Co2ScAl3O8 [P21] was studied in r2SCAN+U, where its net magnetic moment μ equals 0.00 μ_B/atom.
Within PBEsol, Zr8AgAl2Pb4N4 [Pm] is found to have a net magnetic moment μ of 0.00 μ_B/atom.
tetragonal GaInPd2 [P4/mmm, #123] was studied in r2SCAN, where its net magnetic moment μ equals 0.00 μ_B/atom.
Pt6Ga5Al [P-62m] was studied in r2SCAN, where its net magnetic moment μ equals 0.00 μ_B/atom.
VCu [P4/nmm] was studied in r2SCAN, where its net magnetic moment μ equals 0.00 μ_B/atom.
Within r2SCAN+U, orthorhombic MoO6W [Pmn21, #31] is found to have a net magnetic moment μ of 0.00 μ_B/atom.
Within HSE06, BAs3O6 [P-1] is found to have a net magnetic moment μ of 0.00 μ_B/atom.
pseudobrookite O5Sc2Ti was studied in r2SCAN, where its net magnetic moment μ equals 0.00 μ_B/atom.
Within r2SCAN+rVV10, monoclinic AlGaIn2P4 [Pc, #7] is found to have a net magnetic moment μ of 0.00 μ_B/atom.
Within r2SCAN, fersmite (CaNb2O6) is found to have a net magnetic moment μ of 0.00 μ_B/atom.
Within r2SCAN+rVV10, Nb3Se8Br4 [Ccce] is found to have a net magnetic moment μ of 0.00 μ_B/atom.
Within r2SCAN, orthorhombic B7Cd3Ti4Zn [Cmcm, #63] is found to have a net magnetic moment μ of 0.00 μ_B/atom.
Within r2SCAN, rhombohedral Ag17Ca2 [R-3m, #166] is found to have a net magnetic moment μ of 0.00 μ_B/atom.
Within r2SCAN, rhombohedral NSc2 [R-3m, #166] is found to have a net magnetic moment μ of 0.00 μ_B/atom.
orthorhombic O2Sr [Pna21, #33] was studied in r2SCAN, where its net magnetic moment μ equals 0.00 μ_B/atom.
trigonal As4SbSiTe3 [P-3, #147] was studied in r2SCAN, where its net magnetic moment μ equals 0.00 μ_B/atom.
Within HSE06, monoclinic HfHgO3 [P21/m, #11] is found to have a net magnetic moment μ of 0.00 μ_B/atom.
orthorhombic CGaGeTiV [Pnma, #62] was studied in r2SCAN, where its net magnetic moment μ equals 0.00 μ_B/atom.
franklinite (Fe2O4Zn) was studied in HSE06, where its net magnetic moment μ equals 1.43 μ_B/atom.
orthorhombic Cu4Mg4NiO9 [Imm2, #44] was studied in HSE06, where its net magnetic moment μ equals 0.00 μ_B/atom.
Within r2SCAN, triclinic Ga3MnNb11O36W [P1, #1] (remark: the magnetic order is undecided) is found to have a net magnetic moment μ of 0.10 μ_B/atom.
orthorhombic Ni2Zn3Zr [Imm2, #44] was studied in r2SCAN, where its net magnetic moment μ equals 0.00 μ_B/atom.
triclinic HO3PSn [P-1, #2] was studied in r2SCAN, where its net magnetic moment μ equals 0.00 μ_B/atom.
trigonal BiNa2Te2Y2 [P-3m1, #164] was studied in r2SCAN+rVV10, where its net magnetic moment μ equals 0.00 μ_B/atom.
Within r2SCAN, tetragonal B3InP4 [I-42m, #121] is found to have a net magnetic moment μ of 0.00 μ_B/atom.
Within r2SCAN+rVV10, rhombohedral HgMo2Te4 [R-3m, #166] is found to have a net magnetic moment μ of 0.00 μ_B/atom.
Within r2SCAN+U, monoclinic FeNi24O30Zn5 [C2/m, #12] is found to have a net magnetic moment μ of 0.07 μ_B/atom.
cubic F4LiY [I-43d, #220] was studied in r2SCAN, where its net magnetic moment μ equals 0.00 μ_B/atom.
rhombohedral Ca2PdSe [R-3m, #166] was studied in r2SCANh, where its net magnetic moment μ equals 0.00 μ_B/atom.
Within r2SCAN+U, orthorhombic O12PtTi5 [Pnc2, #30] is found to have a net magnetic moment μ of 0.00 μ_B/atom.
SbO2F [P21/c] was studied in r2SCAN+rVV10, where its net magnetic moment μ equals 0.00 μ_B/atom.
MoTeSe [P-3m1] was studied in r2SCAN+D4, where its net magnetic moment μ equals 0.00 μ_B/atom.